interstitial H near the interface of amorphous Al2O3 on amorphous In3GaZn2O8, 0.5 Å into the amorphous In3GaZn2O8 from interface 1, bonded to 1 O at charge +1, bonded to 1 Ga + 1 Zn at charge -1 by TASK (remark: one site in one model; a metastable level in HSE06; the same calculation in HSE06 missed its lab check) => transition level above valence band of amorphous In3GaZn2O8 (0/-1) 1.06 eV
N substituting for O near the a-HfO2/a-In3GaZn2O8 interface, 6.4 Å deep in a-In3GaZn2O8, measured from interface 1 by HISS (remark: one site in one model; a metastable level in HSE06; the glass itself may hold the carrier; the same calculation in HSE06 missed its lab check) => transition level above valence band of amorphous In3GaZn2O8 (0/-1) 2.39 eV